{"formula": "O vacancy with added N near the amorphous Al₂O₃/amorphous InGaZn₄O₇ interface", "case": "2.2 Å into the amorphous InGaZn4O7 from interface 1", "xc": "r²SCAN", "remark": "one site in one model; a metastable level in HSE06; the glass itself may hold the carrier; the same calculation in HSE06 missed its lab check", "+1/0 trap level above the valence band edge of amorphous InGaZn₄O₇ [eV]": 0.07}
{"formula": "O_i near the a-HfO₂/a-InGaZn₄O₇ interface", "case": "3.1 Å into the amorphous InGaZn4O7 from interface 1, bonded to 1 Ga + 1 In + 2 Zn at charge 0, bonded to 1 Ga + 1 In + 2 Zn at charge -2", "xc": "HSE", "remark": "one site in one model; a metastable level; the glass itself may hold the carrier; includes a wider rearrangement of the stack; this method missed its lab check", "0/-1 trap level above the valence band edge of amorphous InGaZn₄O₇ [eV]": 2.20, "energy from the 0/-1 transition level up to the amorphous InGaZn₄O₇ CBM [eV]": 0.27, "0/-1 trap level above the valence band edge of amorphous HfO₂ [eV]": 1.90, "energy from the 0/-1 transition level up to the amorphous HfO₂ CBM [eV]": 3.65, "-1/-2 trap level above the valence band edge of amorphous InGaZn₄O₇ [eV]": 1.64, "energy from the -1/-2 transition level up to the amorphous InGaZn₄O₇ CBM [eV]": 0.83}